{"formula": "a 5-layer stack of MoS2 in AbA BaB CbC BaB AbA stacking", "case": "sites lettered from the bottom, anions in capitals", "xc": "optB86b-vdW", "remark": "not checked against measurements", "mean electrostatic potential at layer 2's atoms minus layer 1's (from the bottom) [mV]": 9.1, "mean electrostatic potential at layer 3's atoms minus layer 2's (from the bottom) [mV]": 58.2, "mean electrostatic potential at layer 4's atoms minus layer 3's (from the bottom) [mV]": -58.2, "mean electrostatic potential at layer 5's atoms minus layer 4's (from the bottom) [mV]": -9.1}